[DFT (r2SCAN)] ferroelectric orthorhombic HfO₂, strained +3.6% in shear between [100] and [010]: lowest zone-centre optic mode frequency (negative when imaginary) = 117.8 cm⁻¹, ⟨ε_∞⟩ = 4.701, long-wavelength index of refraction (isotropic average) = 2.168 [measured: unstrained HfO2 (phase not stated): electronic permittivity 4 (refractive index squared), refractive index 1.95 (infrared)]
[PET-OMAD-S (machine-learned potential)] B2 Ga3 P3 Sb2 (R3m): lowest zone-centre optic mode frequency (negative when imaginary) = 34.07 cm⁻¹
[DFT (PBEsol)] H1 N1 Ti1 (F4̄3m): lowest zone-centre optic mode frequency (negative when imaginary) = -160.7 cm⁻¹
[DFT (PBEsol)] ordered In₀.₂Al₀.₈P (I4̄): lowest zone-centre optic mode frequency (negative when imaginary) = 107.2 cm⁻¹, ⟨ε_∞⟩ = 8.792, long-wavelength index of refraction (isotropic average) = 2.965